Computed values

r2SCAN+rVV10 predicts that rhombohedral platinum diselenide (PtSe₂) (R3̄m, No. 166) (temperature: 600 K) has a κL along a in a single 100 nm grain of 20 W m⁻¹ K⁻¹, a κL ∥ b (within one 100 nm grain) of 20 W m⁻¹ K⁻¹ and a κL ∥ c (within one 100 nm grain) of 0.58 W m⁻¹ K⁻¹. r2SCAN + SOC gives In4GeSb2Te (I-42m) (remark: The undoped crystal's own electrons and holes change the coefficient by 10 μV/K or more up to 10¹⁹ per cm³ at 300 K, up to 10¹⁹ at 600 K and up to 10¹⁹ at 900 K, and the second set's often at heavier doping and lower temperature too. Those values, of which some even have their sign reversed, hang on the gap, and on giving electrons and holes the same relaxation time. r2SCAN usually makes a gap too narrow. HSE06 gives these bands a gap of 0.22 eV) a σaa/τ at zero doping and T = 300 K of 0.32 ×10¹⁸ per Ω m s, a σaa/τ at zero doping and T = 600 K of 0.90 ×10¹⁸ per Ω m s, a σaa/τ at zero doping and T = 900 K of 1.7 ×10¹⁸ per Ω m s, a conductivity-to-relaxation-time ratio (undoped, c direction, 300 K) of 0.26 ×10¹⁸ per Ω m s, a conductivity-to-relaxation-time ratio (undoped, c direction, 600 K) of 0.77 ×10¹⁸ per Ω m s and a conductivity-to-relaxation-time ratio (undoped, c direction, 900 K) of 1.5 ×10¹⁸ per Ω m s. r2SCAN+rVV10 gives monoclinic Ca₂MgSn₃Te₆ (C2/m, No. 12) an rms vibrational amplitude of Ca in the a direction at 298 K of 0.116 Å, a square root of the b-axis mean-square displacement of Ca at 298 K of 0.108 Å, a r.m.s. amplitude of thermal vibration of Ca along the c-axis at T = 298 K of 0.110 Å, an rms vibrational amplitude of Mg in the a direction at 298 K of 0.132 Å, a square root of the b-axis mean-square displacement of Mg at 298 K of 0.156 Å and a r.m.s. amplitude of thermal vibration of Mg along the c-axis at T = 298 K of 0.161 Å. HSE06 + SOC predicts that holes in pre-perovskite lead titanium oxide (I4/m, No. 87) has a maximum power factor per unit relaxation time (PF/τ) at room temperature of 10 ×10¹⁰ W/(m K² s), a maximum power factor per unit relaxation time (PF/τ) at 600 K of 25 ×10¹⁰ W/(m K² s) and a maximum power factor per unit relaxation time (PF/τ) at 900 K of 34 ×10¹⁰ W/(m K² s). r2SCAN+U predicts that ilmenite-type nickel titanium oxide (temperature: 300 K) has a κL,a of 12 W m⁻¹ K⁻¹, a phonon thermal conductivity along b of 12 W m⁻¹ K⁻¹ and a LTC along the c-axis of 13 W m⁻¹ K⁻¹. DFT (r2SCAN) gives KLi6BiO6 (R-3m) a r.m.s. amplitude of thermal vibration of O along the c-axis at T = 298 K of 0.083 Å and an rms thermal displacement of O atoms normal to the c axis at 298 K of 0.086 Å. r2SCAN + SOC gives holes in trigonal lithium fluoroborate (LiBF₄) (P3₁21, No. 152) (remark: The holes are so heavy that they may hop rather than move in bands, which the calculation assumes) a thermopower S with 1e+18 carriers/cm³ at 600 K of 947 μV K⁻¹, a thermopower S with 1e+19 carriers/cm³ at 600 K of 749 μV K⁻¹, a thermopower S with 1e+20 carriers/cm³ at 600 K of 550 μV K⁻¹ and a thermopower S with 1e+21 carriers/cm³ at 600 K of 352 μV K⁻¹. hybrid DFT (HSE06) gives orthorhombic RbGd₂CuS₄ (Cmcm, No. 63) a high-frequency dielectric constant ε∞ of 5.42, a refractive index (RI) of 2.33, a n_max − n_min of 0.178, a reflectivity below the band gap of 0.159 and a clamped-ion polarisability of 27.3 Å³ per formula unit. r2SCAN + SOC gives tetragonal BaPdF₄ (I4/mcm, No. 140) (remark: The undoped crystal's own electrons and holes change the coefficient by 10 μV/K or more up to 10¹⁸ per cm³ at 900 K, and the second set's often at heavier doping and lower temperature too. Those values hang on the gap, and on giving electrons and holes the same relaxation time. r2SCAN usually makes a gap too narrow. HSE06 gives these bands a gap of 3.75 eV; The holes are so heavy that they may hop rather than move in bands, which the calculation assumes) an intrinsic Seebeck coefficient at 900 K of -927 μV K⁻¹. r2SCAN+rVV10 gives LaAsTe (Pnma) a phonon band center of 118 cm⁻¹, a Debye temperature ΘD based on the mean phonon frequency ⟨ω⟩ of 227 K, a largest frequency gap in the phonon band structure of 0 cm⁻¹, a zero-point vibrational energy (ZPVE) of 22.0 meV/atom and a gravimetric heat capacity at constant volume (298 K) of 0.213 J/g·K. r2SCAN+U gives monoclinic lithium manganese orthosilicate (Li₂MnSiO₄) (Pc, No. 7) a root-mean-square displacement of Li along one axis at 0 K of 0.080 Å, a root-mean-square displacement of Mn along one axis at 0 K of 0.045 Å, a root-mean-square displacement of Si along one axis at 0 K of 0.042 Å and a root-mean-square displacement of O along one axis at 0 K of 0.056 Å. r2SCAN+rVV10 predicts that monoclinic CdSnSbP (Cc, No. 9) has an average Cd vibrational frequency ωav of 97 cm⁻¹, an average Sn vibrational frequency ωav of 129 cm⁻¹, an average Sb vibrational frequency ωav of 121 cm⁻¹ and an average P vibrational frequency ωav of 275 cm⁻¹.